compound & space group & observed & method & result \\
\hline
Mg4Se3S & R3m & - & HSE06 hybrid DFT & computed lowest direct bandgap 3.69 eV; computed SOC-corrected band gap 3.55 eV; computed SOC-corrected minimum direct gap 3.55 eV \\
Ga$_2$MgBr$_2$Cl$_6$ & P-3 & - & HSE06 hybrid DFT & computed lowest direct bandgap 4.77 eV; computed SOC-corrected band gap 4.57 eV \\
AlTlGeS$_3$ & P2$_1$/m & - & HSE06 hybrid DFT & computed lowest direct bandgap 1.46 eV; computed SOC-corrected band gap 0.92 eV; computed SOC-corrected minimum direct gap 1.43 eV \\
PuFeLi$_2$O$_6$ & R3 & - & r²SCAN+U & computed lowest direct bandgap 1.40 eV; computed SOC-corrected band gap 1.29 eV \\
Nb$_2$TiBaO$_8$ & C2/m & - & HSE06 hybrid DFT & computed lowest direct bandgap 4.65 eV; computed SOC-corrected band gap 4.54 eV \\
Sn(CH$_3$)$_2$(SCN)$_2$ & Pmmn & - & r²SCAN+rVV10 & computed lowest direct bandgap 4.18 eV; computed SOC-corrected band gap 4.18 eV \\
Ca$_2$BN$_2$H & Pnma & - & HSE06 hybrid DFT & computed lowest direct bandgap 4.46 eV; computed SOC-corrected band gap 4.23 eV \\
Li2CoSnO4 & C2 & - & HSE06 hybrid DFT & computed lowest direct bandgap 3.01 eV; computed SOC-corrected band gap 2.87 eV \\
Be$_2$AcNaH$_8$ & P-3 & - & HSE06 hybrid DFT & computed lowest direct bandgap 5.01 eV; computed SOC-corrected band gap 4.86 eV; computed SOC-corrected minimum direct gap 4.89 eV \\
BiLi$_6$KO$_6$ & R-3m & - & HSE06 hybrid DFT & computed lowest direct bandgap 3.38 eV; computed SOC-corrected band gap 3.27 eV; computed SOC-corrected minimum direct gap 3.42 eV \\
Ni$_2$TlSbO$_6$ & R3 & - & HSE06 hybrid DFT & computed lowest direct bandgap 2.01 eV; computed SOC-corrected band gap 1.92 eV \\
Ga$_2$Te$_3$ & P2$_1$/c & Ga2Te3 (sphalerite type, F-43m): band gap = 1.1 eV & HSE06 hybrid DFT & computed lowest direct bandgap 1.62 eV; computed SOC-corrected band gap 1.41 eV; computed SOC-corrected minimum direct gap 1.45 eV \\
SnCa$_3$Se$_4$ & Cmmm & - & r²SCAN+rVV10 & computed lowest direct bandgap 2.12 eV; computed SOC-corrected band gap 1.93 eV \\
PaNiTlS$_3$ & Cmcm & - & HSE06 hybrid DFT & computed lowest direct bandgap 1.51 eV; computed SOC-corrected band gap 1.17 eV; computed SOC-corrected minimum direct gap 1.37 eV \\
Cu$_2$LiAsSe$_4$ & I-42m & - & HSE06 hybrid DFT & computed lowest direct bandgap 0.92 eV; computed SOC-corrected band gap 0.84 eV; computed SOC-corrected minimum direct gap 0.84 eV \\
CsAgCdF6 & Imma & - & HSE06 hybrid DFT & computed lowest direct bandgap 2.69 eV; computed SOC-corrected band gap 2.54 eV \\
C$_5$H$_3$Cl$_2$HgI$_2$N & C2/c & - & HSE06 hybrid DFT & computed lowest direct bandgap 3.43 eV; computed SOC-corrected band gap 3.03 eV; computed SOC-corrected minimum direct gap 3.30 eV \\
ThCs$_2$Br$_4$Cl$_2$ & C2/m & - & HSE06 hybrid DFT & computed lowest direct bandgap 5.42 eV; computed SOC-corrected band gap 5.32 eV; computed SOC-corrected minimum direct gap 5.34 eV \\
CeK$_2$RbBr$_6$ & P2$_1$/c & - & r²SCAN+U & computed lowest direct bandgap 2.15 eV \\
UBi$_2$K$_2$S$_6$ & C2/m & - & HSE06 hybrid DFT & computed lowest direct bandgap 2.59 eV \\
MgCuRbF$_6$ & Imma & - & HSE06 hybrid DFT & computed lowest direct bandgap 3.68 eV \\
Lu$_6$Ba$_4$O$_{13}$ & Iba2 & - & HSE06 hybrid DFT & computed lowest direct bandgap 3.79 eV; computed SOC-corrected band gap 3.71 eV; computed SOC-corrected minimum direct gap 3.71 eV \\
C4H7AgN2O3 & C2221 & - & HSE06 hybrid DFT & computed lowest direct bandgap 4.96 eV; computed SOC-corrected band gap 4.95 eV \\
K3BiCl6 & P21/c & - & HSE06 hybrid DFT & computed lowest direct bandgap 5.20 eV; computed SOC-corrected band gap 3.95 eV; computed SOC-corrected minimum direct gap 4.00 eV \\